Computed values

Sc4NiAl3 (space group P4/mmm)
functional: r2SCAN meta-GGA
reflectance at a wavelength of 450 nm: 50 %
reflectance at a wavelength of 550 nm: 54 %
reflectance at a wavelength of 633 nm: 56 %
reflectance at a wavelength of 650 nm: 57 %

Mg8AgZn2 (space group C2/m)
functional: r2SCAN meta-GGA
reflectance at a wavelength of 450 nm: 84 %
reflectance at a wavelength of 550 nm: 84 %
reflectance at a wavelength of 633 nm: 83 %
reflectance at a wavelength of 650 nm: 83 %

monoclinic Bi₂Rh₂Sr (space group P2₁/m, No. 11)
functional: r2SCAN meta-GGA
reflectance at a wavelength of 450 nm: 36 %
reflectance at a wavelength of 550 nm: 50 %
reflectance at a wavelength of 633 nm: 54 %
reflectance at a wavelength of 650 nm: 55 %

trigonal Sc₄CNS₂ (space group P-3m1, No. 164)
functional: r2SCAN meta-GGA
reflectance at a wavelength of 450 nm: 35 %
reflectance at a wavelength of 550 nm: 34 %
reflectance at a wavelength of 633 nm: 33 %
reflectance at a wavelength of 650 nm: 33 %

tetragonal GaNi₉V₂ (space group P4/mmm, No. 123)
functional: r2SCAN meta-GGA
reflectance at a wavelength of 450 nm: 67 %
reflectance at a wavelength of 550 nm: 68 %
reflectance at a wavelength of 633 nm: 70 %
reflectance at a wavelength of 650 nm: 70 %

BaY2Se3 (space group P-3m1)
functional: r²SCAN+rVV10
reflectance at a wavelength of 450 nm: 7 %
reflectance at a wavelength of 550 nm: 10 %
reflectance at a wavelength of 633 nm: 52 %
reflectance at a wavelength of 650 nm: 59 %

orthorhombic Rh₂NiMo (space group Pmmn, No. 59)
functional: r2SCAN meta-GGA
reflectance at a wavelength of 450 nm: 69 %
reflectance at a wavelength of 550 nm: 66 %
reflectance at a wavelength of 633 nm: 65 %
reflectance at a wavelength of 650 nm: 65 %

tetragonal Mo₂WV (space group P4/mmm, No. 123)
functional: r2SCAN meta-GGA
reflectance at a wavelength of 450 nm: 56 %
reflectance at a wavelength of 550 nm: 57 %
reflectance at a wavelength of 633 nm: 60 %
reflectance at a wavelength of 650 nm: 61 %

monoclinic RhLa₆Se₃S₂ (space group C2/m, No. 12)
functional: r²SCAN+rVV10
reflectance at a wavelength of 450 nm: 29 %
reflectance at a wavelength of 550 nm: 20 %
reflectance at a wavelength of 633 nm: 25 %
reflectance at a wavelength of 650 nm: 26 %

BaZnSn3 (space group I4mm)
functional: r2SCAN meta-GGA
reflectance at a wavelength of 450 nm: 59 %
reflectance at a wavelength of 550 nm: 59 %
reflectance at a wavelength of 633 nm: 55 %
reflectance at a wavelength of 650 nm: 55 %

Ca2Ni3IrSb4 (space group P-4m2)
functional: r2SCAN meta-GGA
reflectance at a wavelength of 450 nm: 40 %
reflectance at a wavelength of 550 nm: 42 %
reflectance at a wavelength of 633 nm: 49 %
reflectance at a wavelength of 650 nm: 51 %

Rb2K3BaBr6 (space group C2/m)
functional: r²SCAN+rVV10
reflectance at a wavelength of 450 nm: 4 %
reflectance at a wavelength of 550 nm: 4 %
reflectance at a wavelength of 633 nm: 4 %
reflectance at a wavelength of 650 nm: 4 %

SrLaCu2Si2 (space group P-3m1)
functional: r2SCAN meta-GGA
reflectance at a wavelength of 450 nm: 31 %
reflectance at a wavelength of 550 nm: 49 %
reflectance at a wavelength of 633 nm: 53 %
reflectance at a wavelength of 650 nm: 53 %

CaPt4Ge2 (space group P42/mnm)
functional: r2SCAN meta-GGA
reflectance at a wavelength of 450 nm: 50 %
reflectance at a wavelength of 550 nm: 59 %
reflectance at a wavelength of 633 nm: 59 %
reflectance at a wavelength of 650 nm: 59 %

orthorhombic AlCu₃Y₂ (space group Fmmm, No. 69)
functional: r2SCAN meta-GGA
reflectance at a wavelength of 450 nm: 40 %
reflectance at a wavelength of 550 nm: 70 %
reflectance at a wavelength of 633 nm: 77 %
reflectance at a wavelength of 650 nm: 77 %

trigonal Pd₃ScY₂ (space group P-3m1, No. 164)
functional: r2SCAN meta-GGA
reflectance at a wavelength of 450 nm: 33 %
reflectance at a wavelength of 550 nm: 47 %
reflectance at a wavelength of 633 nm: 61 %
reflectance at a wavelength of 650 nm: 63 %

orthorhombic Sc₆AsS₄ (space group Cmcm, No. 63)
functional: r2SCAN meta-GGA
reflectance at a wavelength of 450 nm: 32 %
reflectance at a wavelength of 550 nm: 49 %
reflectance at a wavelength of 633 nm: 56 %
reflectance at a wavelength of 650 nm: 57 %

trigonal Hf₆CN (space group P-31c, No. 163)
functional: r2SCAN meta-GGA
reflectance at a wavelength of 450 nm: 50 %
reflectance at a wavelength of 550 nm: 51 %
reflectance at a wavelength of 633 nm: 48 %
reflectance at a wavelength of 650 nm: 48 %

ErAg2In (space group Fm-3m)
functional: r2SCAN meta-GGA
reflectance at a wavelength of 450 nm: 52 %
reflectance at a wavelength of 550 nm: 62 %
reflectance at a wavelength of 633 nm: 56 %
reflectance at a wavelength of 650 nm: 56 %

Sr2MgAu7 (space group P-4m2)
functional: r2SCAN meta-GGA
reflectance at a wavelength of 450 nm: 44 %
reflectance at a wavelength of 550 nm: 54 %
reflectance at a wavelength of 633 nm: 62 %
reflectance at a wavelength of 650 nm: 62 %

La5As4Se (space group Immm)
functional: r²SCAN+rVV10
reflectance at a wavelength of 450 nm: 30 %
reflectance at a wavelength of 550 nm: 31 %
reflectance at a wavelength of 633 nm: 33 %
reflectance at a wavelength of 650 nm: 33 %

cubic Pd₆Y₂P (space group Fm-3m, No. 225)
functional: r2SCAN meta-GGA
reflectance at a wavelength of 450 nm: 53 %
reflectance at a wavelength of 550 nm: 43 %
reflectance at a wavelength of 633 nm: 32 %
reflectance at a wavelength of 650 nm: 31 %

monoclinic Rh₇Y₃Ge₄ (space group C2/m, No. 12)
functional: r2SCAN meta-GGA
reflectance at a wavelength of 450 nm: 53 %
reflectance at a wavelength of 550 nm: 57 %
reflectance at a wavelength of 633 nm: 57 %
reflectance at a wavelength of 650 nm: 57 %

La2PtAu3 (space group Pmm2)
functional: r2SCAN meta-GGA
reflectance at a wavelength of 450 nm: 43 %
reflectance at a wavelength of 550 nm: 35 %
reflectance at a wavelength of 633 nm: 46 %
reflectance at a wavelength of 650 nm: 48 %